Relaxed structures from a DFT study of an O vacancy near the interface of Hf0.5Zr0.5O2/SiO2 on Si(001)

They can include metastable forms and reference structures, such as a clean host or a free molecule. Learned potentials proposed many of the starting structures, and made any amorphous part.

A periodic cell (H8Hf34O259Si244Zr32), relaxed in HSE06:
577
Lattice="10.8885 10.8885 0 -10.8885 10.8885 0 1.0861 -0.355 38.0228" pbc="T T T"
O -2.558 8.108 0.218
O -8.028 13.611 0.161
O 2.86 13.611 0.158
O -2.557 18.997 0.221
Si -1.42 9.265 0.269
Si -6.854 14.737 0.294
Si 4.034 14.737 0.291
Si -1.42 20.155 0.272
Si 1.601 1.724 0.424
Si 2.015 7.055 0.379
Si -6.771 9.391 0.441
Si 4.117 9.39 0.439
Si 1.601 12.612 0.42
Si 2.015 17.945 0.384
Si -3.677 6.969 0.505
Si -3.676 17.859 0.507
Si -1.703 3.571 0.626
Si -3.378 12.684 0.587
Si 7.511 12.684 0.586
Si -1.704 14.46 0.627
Si 0.253 8.149 1.551
Si -8.051 10.943 1.632
Si 2.837 10.943 1.629
Si 0.253 19.039 1.555
Si 3.032 5.46 1.723
Si -2.399 10.902 1.721
Si 8.488 10.904 1.724
Si -5.211 13.671 1.67
Si 5.677 13.671 1.667
Si 3.033 16.348 1.724
Si -2.569 5.384 1.81
Si -5.243 8.19 1.757
Si 5.645 8.191 1.758
Si -2.569 16.273 1.812
Si 0.11 2.759 1.862
Si 0.111 13.647 1.859
Si -1.091 6.793 3.001
Si -9.351 9.534 3.007
Si 1.537 9.533 3.004
Si -6.609 12.268 2.988
Si 4.279 12.267 2.986
Si -1.091 17.683 3.004
Si 1.568 4.157 3.074
Si -6.538 6.797 3.133
Si 4.35 6.798 3.132
Si -3.844 9.569 3.055
Si 7.043 9.57 3.057
Si 1.568 15.044 3.073
Si -1.096 1.29 3.199
Si -3.956 4.107 3.165
Si -1.096 12.178 3.196
Si -3.956 14.996 3.167
Si -2.531 2.708 4.442
Si 0.223 5.488 4.445
Si -7.966 8.189 4.391
Si -2.472 8.163 4.376
Si 2.921 8.19 4.39
Si -5.248 10.915 4.39
Si 5.639 10.916 4.391
Si -7.951 13.629 4.385
Si -2.53 13.595 4.441
Si 2.938 13.628 4.385
Si 0.224 16.376 4.446
Si -2.472 19.053 4.378
Si -5.236 5.466 4.543
Si -10.622 10.836 4.503
Si 0.266 10.835 4.5
Si -5.237 16.356 4.544
Si -1.146 4.091 5.777
Si 4.261 4.081 5.809
Si -3.82 6.835 5.808
Si 1.578 6.844 5.784
Si -6.592 9.543 5.765
Si -1.14 9.495 5.8
Si 4.295 9.543 5.765
Si -9.272 12.261 5.793
Si -3.896 12.251 5.784
Si 1.617 12.259 5.792
Si 6.992 12.252 5.786
Si -1.145 14.979 5.776
Si 4.263 14.968 5.809
Si -3.821 17.724 5.809
Si 1.58 17.732 5.785
Si -1.141 20.385 5.803
Si 0.224 2.73 7.136
Si 2.92 5.473 7.141
Si -5.214 8.191 7.141
Si 5.672 8.192 7.142
Si -2.513 10.885 7.117
Si 8.374 10.887 7.119
Si -5.239 13.617 7.144
Si 0.225 13.616 7.135
Si 5.649 13.617 7.147
Si 2.923 16.361 7.141
Si -2.484 5.449 7.169
Si 0.219 8.158 7.17
Si -7.924 10.907 7.164
Si 2.963 10.906 7.165
Si -2.484 16.336 7.168
Si 0.22 19.046 7.171
Si -1.16 1.364 8.48
Si -3.876 4.083 8.503
Si 1.571 4.116 8.495
Si -6.58 6.811 8.495
Si -1.131 6.807 8.543
Si 4.306 6.81 8.494
Si -9.304 9.53 8.502
Si -3.848 9.546 8.505
Si 1.584 9.528 8.503
Si 7.039 9.548 8.506
Si -1.159 12.248 8.477
Si -6.561 12.267 8.528
Si 4.327 12.265 8.531
Si -3.876 14.969 8.5
Si 1.575 15.002 8.492
Si -1.131 17.694 8.541
Si 2.966 2.786 9.84
Si 0.182 10.868 9.832
Si 11.071 10.87 9.831
Si 2.967 13.673 9.843
Si -5.226 5.449 9.867
Si 0.223 5.444 9.895
Si 5.66 5.446 9.863
Si -7.921 8.184 9.863
Si -2.507 8.179 9.884
Si 2.965 8.18 9.864
Si 8.38 8.178 9.88
Si -5.18 10.911 9.874
Si 5.707 10.911 9.879
Si -2.527 13.594 9.856
Si 8.362 13.6 9.861
Si 0.228 16.329 9.888
Si 1.575 1.381 11.075
Si 1.577 12.264 11.076
Si -1.191 4.09 11.207
Si -3.886 6.82 11.226
Si 1.601 6.821 11.227
Si 7.002 6.815 11.219
Si -6.517 9.536 11.206
Si 4.371 9.527 11.207
Si -1.184 14.968 11.193
Si 1.602 17.71 11.22
Si 4.329 4.107 11.274
Si -1.167 9.54 11.27
Si 9.72 9.539 11.265
Si -3.846 12.244 11.291
Si 7.042 12.25 11.293
Si 4.331 14.996 11.275
Si 0.189 2.656 12.436
Si -7.908 10.978 12.406
Si 2.985 10.972 12.405
Si 0.189 13.539 12.436
Si -2.537 5.474 12.587
Si 2.983 5.517 12.615
Si -5.188 8.184 12.643
Si 0.236 8.177 12.587
Si 5.698 8.171 12.644
Si -2.53 16.349 12.563
Si 2.985 16.411 12.611
Si 0.234 19.062 12.578
Si 8.346 10.85 12.699
Si -2.54 10.851 12.705
Si -5.198 13.617 12.657
Si 5.695 13.626 12.664
Si 1.545 4.045 13.712
Si -9.207 9.605 13.744
Si 1.548 14.933 13.701
Si 1.69 9.603 13.752
Si -1.143 6.828 13.945
Si -6.599 12.21 13.934
Si -1.081 12.207 13.937
Si 4.299 12.204 13.926
Si 9.8 12.213 13.927
Si -1.143 17.7 13.924
Si -3.865 4.135 14.037
Si -3.849 15.007 14.009
Si -6.616 6.927 14.059
Si 4.276 6.908 14.07
Si -3.864 9.483 14.164
Si 7.024 9.475 14.152
Si 2.629 2.521 15.078
Si 0.061 5.186 15.069
Si 2.644 13.414 15.059
Si 0.061 16.065 15.061
Si 0.572 0.183 15.162
Si -2.147 2.975 15.183
Si -7.592 8.785 15.218
Si 3.308 8.777 15.223
Si -5.775 10.41 15.231
Si 5.122 10.405 15.229
Si 0.591 11.076 15.172
Si -2.147 13.856 15.189
Si 5.888 5.739 15.322
Si -5.015 5.784 15.34
Si 8.257 7.836 15.463
Si -2.622 7.859 15.497
O 1.574 1.392 15.6
O 1.585 12.295 15.598
O -1.034 4.09 15.665
O -1.031 14.97 15.664
O -3.799 6.775 15.789
O 7.076 6.761 15.775
H 0.849 16.691 16.144
H 0.841 5.804 16.163
O 3.036 3.325 16.428
O 3.069 14.23 16.398
O -2.72 13.101 16.519
O 8.192 13.095 16.514
O 0.366 10.268 16.584
H -5.501 10.836 16.633
H 5.401 10.833 16.629
O 0.334 21.139 16.564
O 5.203 5.303 16.732
O 2.538 8.669 16.698
O 2.521 19.561 16.69
O 5.141 16.33 16.755
O -1.95 18.978 16.944
O -1.957 8.123 16.989
Si 1.31 20.261 17.536
Si 1.34 9.383 17.551
Si 2.604 14.278 17.945
O 6.483 14.452 17.887
Si 2.576 3.393 17.976
O -0.84 5.961 18.028
Si -2.989 13.571 18.042
Si 7.87 13.629 18.005
O -4.426 14.319 18.032
O -0.814 16.809 17.987
O 1.067 4.02 18.102
O 1.086 14.874 18.081
Si 5.323 15.543 18.144
Si -1.062 7.552 18.231
O 0.384 8.272 18.232
Si -5.55 15.472 18.16
Si -1.067 18.396 18.184
O 0.366 19.138 18.212
O -1.67 3.521 18.493
O -1.649 14.386 18.489
O 2.624 1.918 18.603
O 3.83 4.2 18.645
O 2.691 12.796 18.554
O 3.832 15.104 18.631
Si -0.367 15.391 18.644
Si -0.39 4.531 18.663
O -8.912 10.271 18.702
O 2.026 10.27 18.718
O -3.24 12.313 18.996
O 7.48 12.414 18.963
O 5.962 5.535 19.315
O -4.956 5.54 19.354
Si 2.094 11.673 19.532
Si -8.851 11.652 19.55
O -1.839 18.623 19.617
O -1.783 7.825 19.688
O 0.562 12.156 19.848
O 0.522 1.23 19.919
O -4.151 10.071 20.039
O 6.648 10.108 19.958
O -0.191 4.755 20.239
O -0.161 15.622 20.222
Si -3.273 11.42 20.329
Si 7.486 11.476 20.265
O 9.066 11.169 20.526
O -1.69 11.124 20.649
Si -4.51 16.057 20.84
Si -4.56 5.183 20.884
O -7.986 11.49 20.897
O 2.904 11.566 20.914
Si -0.534 1.034 21.1
Si -0.387 11.936 21.108
O -3.059 15.43 21.136
O -3.106 4.566 21.187
Hf 6.026 8.762 21.241
Si -1.654 18.873 21.213
Si -1.673 8.039 21.296
Hf -4.901 8.802 21.338
O 6.35 6.642 21.529
O -5.616 15.035 21.472
O 5.218 15.032 21.503
O -4.572 6.667 21.557
O 6.967 12.18 21.613
O -0.494 19.847 21.582
O 3.257 5.762 21.695
O -3.811 12.128 21.665
O -0.571 9.054 21.77
Zr -1.151 15.372 21.847
O 3.22 16.635 21.77
O -0.862 2.431 21.924
Zr -1.18 4.484 21.861
O 4.171 8.238 21.914
O -0.8 13.3 21.934
O -6.751 8.235 21.952
O 7.875 8.534 21.99
O -1.54 6.62 22.115
O -3.053 8.558 22.076
O -1.532 17.479 22.087
O 2.838 3.159 22.204
Si 3.883 4.369 22.233
O 1.565 7.719 22.161
O 1.547 18.588 22.213
O 2.725 14.06 22.316
Si 3.842 15.238 22.295
Si 3.027 7.192 22.392
O 10.997 11.18 22.39
O 0.502 11.311 22.364
Si 3.008 18.078 22.448
O 5.648 10.113 22.62
O -5.455 10.262 22.616
Hf -7.773 11.948 22.811
Hf 2.822 11.983 22.87
O 0.387 4.808 23.191
Zr 0.745 9.228 23.205
O 0.373 15.742 23.205
Zr 0.686 20.137 23.155
O 2.644 9.948 23.307
O -8.308 9.981 23.311
Zr -3.304 17.525 23.346
Zr -3.317 6.64 23.375
Hf 6.51 11.778 23.499
O 4.728 12.698 23.542
Hf -4.303 11.767 23.557
O -6.009 12.818 23.596
O 1.566 1.838 23.763
O 3.836 4.595 23.888
O -4.443 5.022 23.884
O 3.845 15.443 23.944
O -4.427 15.907 23.862
Hf -0.482 1.564 23.997
O -2.044 4.888 23.978
Hf -0.405 12.51 23.978
O -2.461 12.919 24.025
O 8.381 12.862 24.02
O -2.041 15.795 23.979
O 3.346 7.197 24.061
O -5.02 7.619 24.115
O 5.885 7.597 24.118
Zr 4.473 9.164 24.098
O 3.332 18.09 24.113
Hf 1.834 3.842 24.224
Zr -6.452 9.211 24.176
Hf 1.788 14.744 24.239
O 0.586 7.841 24.719
O 0.569 18.759 24.723
Zr -0.473 6.03 24.793
O -2.17 7.453 24.836
O -0.153 10.707 24.77
O 10.618 10.65 24.802
Zr -0.486 16.971 24.786
O -2.191 18.371 24.817
O -4.669 10.187 24.939
Hf 5.032 5.919 25.036
O 6.055 10.257 24.994
O -7.202 11.236 25.116
O 3.415 11.367 25.147
Zr -3.378 14.527 25.07
Zr 7.478 14.515 25.077
Hf 5.022 16.821 25.065
O 0.096 3.09 25.311
O 0.112 13.941 25.314
O 1.385 5.5 25.497
O 6.494 12.654 25.473
O -4.312 12.595 25.551
O 1.317 16.404 25.558
Zr 4.459 13.098 25.689
Zr -6.36 13.097 25.757
O 2.696 3.02 25.947
O 3.674 8.82 26.017
O 2.643 13.935 25.958
O -5.315 14.92 25.981
O 5.557 14.945 26.025
Hf 2.155 7.342 26.069
O -7.203 8.794 26.081
Hf 2.128 18.225 26.084
O -4.2 6.3 26.383
O 6.689 6.278 26.378
O -2.259 9.78 26.543
O 3.759 6.074 26.568
O 8.571 9.788 26.557
O 3.731 16.953 26.582
O -1.105 6.011 26.667
O -1.156 16.917 26.659
Hf -2.593 7.598 26.84
Hf 8.271 7.606 26.828
Hf 10.495 10.445 26.843
Hf -0.36 10.485 26.842
Zr -4.052 10.662 26.801
Zr 6.761 10.652 26.828
O 1.436 0.792 26.925
O 1.25 9.145 26.926
Zr 2.992 10.508 26.948
O 1.251 20.03 26.939
O -2.919 3.764 26.969
Zr -7.886 10.493 26.966
O 1.422 11.699 27.019
O -2.921 14.654 26.978
O -0.985 12.386 27.117
O 9.917 12.369 27.114
Hf 0.913 2.729 27.214
Hf 0.913 13.637 27.245
O 4.693 11.808 27.342
O -6.192 11.803 27.388
O -4.347 8.834 27.629
O 6.503 8.811 27.62
Zr -4.405 15.829 27.954
Zr 6.479 15.833 27.95
O 1.891 6.901 28.104
O -0.946 7.932 28.108
O 1.885 17.796 28.13
O -0.948 18.848 28.082
O -3.635 12.052 28.232
O 7.236 12.071 28.202
O -0.518 3.933 28.266
O -0.525 14.844 28.268
O 2.227 3.782 28.388
Hf 8.858 13.411 28.45
O 2.232 14.679 28.41
Hf -2.034 13.418 28.463
O -5.995 14.573 28.518
Zr 3.34 5.489 28.559
O -2.878 6.188 28.604
O 4.885 14.601 28.559
Zr 3.344 16.391 28.581
O -2.894 17.094 28.615
Hf -0.948 5.877 28.824
Hf -0.963 16.785 28.812
O -5.696 6.438 28.913
O 5.187 6.419 28.918
O -0.3 10.351 28.925
O 10.59 10.354 28.936
Zr 0.801 8.534 29.049
O -8.137 9.728 28.951
O 2.736 9.714 28.959
Zr 0.801 19.428 29.053
Zr 5.578 12.814 29.248
Zr -5.3 12.792 29.264
O 0.898 1.884 29.439
Hf 5.767 8.34 29.464
Hf -5.118 8.362 29.46
O 0.877 12.796 29.46
O -3.612 14.372 29.484
O 7.28 14.368 29.474
O -5.5 10.485 29.699
O 5.383 10.471 29.656
O 3.718 12.405 29.945
O -7.167 12.406 29.96
O 0.171 6.945 30.19
O 0.14 17.854 30.189
Hf 2.342 2.976 30.278
O -1.667 12.766 30.347
O 9.228 12.768 30.335
Hf 2.341 13.867 30.293
O 2.886 5.106 30.444
O -3.519 8.233 30.464
O 7.371 8.238 30.464
O 2.879 16.003 30.462
Hf -7.293 10.378 30.59
Hf 3.6 10.375 30.574
Zr -0.028 11.39 30.659
Zr 10.867 11.392 30.659
O -1.352 4.666 30.831
O -1.353 15.553 30.833
O -6.473 8.498 30.975
O 4.423 8.499 30.977
O 0.858 9.374 30.965
O 0.883 20.266 30.968
O -5.055 13.403 31.329
O 5.832 13.4 31.32
Zr -2.984 14.149 31.49
Zr 7.903 14.148 31.48
O 1.957 0.868 31.681
O 1.049 3.698 31.733
O 1.958 11.756 31.671
O 1.049 14.589 31.75
Si -0.315 4.508 32.048
Si -3.179 8.432 32.027
Si 7.707 8.439 32.027
O 3.496 3.392 32.143
O 3.498 14.279 32.147
Si -0.318 15.401 32.051
O -3.818 4.954 32.175
Hf 0.265 7.873 32.222
O -3.816 15.847 32.178
Hf 0.264 18.769 32.225
O 2.398 7.226 32.334
O -1.721 7.87 32.282
O 2.394 18.116 32.343
O -1.722 18.773 32.289
O -3.421 9.979 32.404
O 7.458 9.985 32.401
O -1.014 11.03 32.379
O 9.871 11.025 32.373
Zr 2.508 5.197 32.55
Si -6.069 13.5 32.602
Si 4.822 13.496 32.597
Zr 2.505 16.086 32.56
O 0.338 5.825 32.699
O -3.09 12.62 32.729
O 7.8 12.623 32.721
O 0.333 16.721 32.698
O -7.678 9.856 32.772
O 3.205 9.854 32.762
O -4.377 7.619 32.855
O 6.51 7.623 32.856
O 4.742 5.981 33.049
Hf -6.83 7.973 33.035
Hf 4.058 7.974 33.034
Si -2.486 11.162 33.023
Si 8.4 11.163 33.018
O -6.636 12.022 32.981
O 4.255 12.017 32.972
Si -8.144 11.378 33.072
Si 2.745 11.376 33.062
O 4.741 16.867 33.052
O -1.105 3.605 33.173
Si -4.503 5.97 33.193
Si 6.387 5.974 33.195
O -1.111 14.498 33.175
O -5.469 14.214 33.939
O 5.425 14.208 33.935
O 0.296 8.721 34.017
O 0.297 19.615 34.02
O 1.925 0.794 34.395
O 1.926 11.685 34.385
O 2.44 5.246 34.505
O 2.437 16.135 34.514
O -3.691 5.86 34.602
O -2.636 10.976 34.643
O 8.252 10.978 34.638
O -3.691 16.754 34.605
Si -0.894 3.449 34.828
Si -0.895 14.338 34.83
O 3.417 7.659 34.897
O 3.421 18.547 34.9
O 0.628 2.891 35.182
O 0.627 13.779 35.179
O -1.621 7.471 35.343
O -1.619 18.361 35.346
O 3.485 2.544 35.429
O -1.252 4.918 35.387
O -2.085 13.405 35.354
O 3.486 13.431 35.423
O 8.804 13.405 35.352
O -1.252 15.807 35.389
Si 1.96 1.954 35.537
Si 2.454 6.498 35.529
Si -0.131 8.152 35.453
Si 1.96 12.841 35.531
Si -5.78 13.694 35.467
Si 5.11 13.692 35.464
Si 2.455 17.39 35.534
Si -0.131 19.045 35.456
Si -2.396 6.07 35.572
O -4.684 12.48 35.611
O 6.205 12.478 35.612
Si -2.396 16.961 35.574
Si -3.074 12.151 35.658
Si 7.815 12.15 35.657
O 0.947 7.009 35.826
O 0.949 17.905 35.831
O -0.083 9.232 36.697
O -5.454 14.695 36.714
O 5.434 14.695 36.71
O -0.084 20.125 36.7
O 1.882 1.257 36.998
O 2.887 5.928 36.987
O 1.884 12.144 36.992
O 2.886 16.818 36.993
O -3.017 6.009 37.071
O -3.016 16.899 37.073
O -2.738 11.698 37.16
O 8.154 11.696 37.158
H -0.141 3.64 37.318
H -5.038 9.609 37.254
H 5.851 9.607 37.252
H -0.142 14.529 37.318
O -6.77 7.907 37.991
O 4.119 7.906 37.988
